Computed values

DFT (PBEsol) predicts that As2LiNaSe4 (Cm) (+2% strain applied along the [010] axis) has a m_e* of 0.14 m₀.